r2SCAN+rVV10 gives the reaction Si (adatom) + Sb (top layer) → Si (top layer) + Sb (adatom) (incorporation of an adatom) on adsorbate-free Sb-terminated Si(001) surface with 2×1 periodicity (2.36 nm² surface cell) a mean length of the Si atom's bonds to the host (as an adatom) of 2.59 Å.
r2SCAN+rVV10 gives a neutral Si atom on Ge's site in H/Ge(001)-(2×1) (1.28 nm² surface cell) a mean length of the Si atom's bonds to the host (in the top atomic layer) of 2.42 Å, a mean length of the Si atom's bonds to the host (in the second atomic layer) of 2.41 Å, a mean length of the Si atom's bonds to the host (in the third atomic layer (between the dimer rows)) of 2.43 Å, a mean length of the Si atom's bonds to the host (in the third atomic layer (under a dimer row)) of 2.39 Å, a mean length of the Si atom's bonds to the host (in the fourth atomic layer (between the dimer rows)) of 2.43 Å and a mean length of the Si atom's bonds to the host (in the fourth atomic layer (under a dimer row)) of 2.38 Å.